Q: What does DD-PBE0 on HSE06 geometries give for the Al vacancy (V_Al) in theta-Al2O3 [C2/m, no. 12] (charge 0, spin 3/2, on the Al site with 4 O at a mean 1.77 Å, about C2 symmetry, nucleus: Al with 4 O at 1.75 to 1.79 Å, 3.4 Å from the atom with the most spin, mean of 2 alike) (remark: the ground state is unsure)?
A: The aluminum-27 nuclear quadrupole coupling eQV_zz/h is -7.68 MHz and the site spin magnetisation (Voronoi-cell integration) is -0.004 electrons.